Simulation summary

compound	case	functional	remark	change in electron Schottky barrier height on polarization reversal (P away from minus toward the electrode) [eV]
polar tetragonal (P4mm) PbTiO3(001) slab between the (001) faces of two short-circuited platinum electrodes	monodomain ferroelectric of 17 cation planes with PbO terminations, biaxially strained by -3%, fcc platinum epitaxially strained to it, atomically sharp interfaces	spin-polarized r2SCAN+rVV10 on geometries relaxed without spin	the same calculation in r2SCAN+rVV10 missed its lab check; includes any change in the interface's bonding	0.79
a shorted capacitor of wurtzite Al0.67Sc0.33N (0001) between Al(111) electrodes	6 cation planes thick, ordered alloy with zigzag chains of the rarer cation, fcc Al strained to fit the film, abrupt single-domain model	RPBE on r2SCAN+rVV10 geometries	the same calculation in r2SCAN+rVV10 missed its lab check; the film is so thin that its interfaces distort its middle; an electrode reconstructed; includes any change in the interface's bonding	-0.18